Calculated properties

Calculations on Bi-doped Si(001) with +2.6% applied strain in Br ambient (Δμ_Br = −0.45 eV) with VASP (PBE) yield an excess surface free energy per unit area of 0.717 J/m², a potential for clearing of -0.980 eV, a mean surface stress ⟨f⟩ of -0.0923 N/m, a distance to the nearest boundary in the phase diagram of 0.48 eV and a seg. energy of -1.84 eV.